Calculated properties

| crystal | system | theory | remark | work function shift ΔΦ on coating [eV] |
|---|---|---|---|---|
| clean Cu(111) | ordered monolayer of the alcohol C4H10O (R-OH → RO* + ½ H2, R = butyl), 3.64 molecules/nm², 1 per cell | r2SCAN+rVV10 on rev-vdW-DF2 geometries | this kind of calculation missed its lab check; such changes were mostly too negative | -1.54 |